First-principles data

Crystal  System  Method  Remark  Shortest O_ads–Au_surf bond distance [angstrom]  Largest Δd(O-H) on adsorption [angstrom]
H2O adsorption complex on clean Au(111)  molecular adsorption, coverage 0.86 nm⁻²  r2SCAN+rVV10  the real surface's reconstruction is left out  2.64  0.005